First-principles data

compound & space group & method & difference between the lowest direct and fundamental band gaps (E_dir − Eg) in DD-r2SCANH [eV] \\
\hline
GeSi2O6 & C2 & DD-r2SCANH with spin-orbit coupling & 0.13 \\